| compound | symmetry | method | RPA energy relative to the other polymorph [meV/atom] |
|---|---|---|---|
| rock-salt hafnium mononitride | Fm-3m, no. 225 | the RPA on two polymorphs (on r²SCAN's orbitals) | 31 |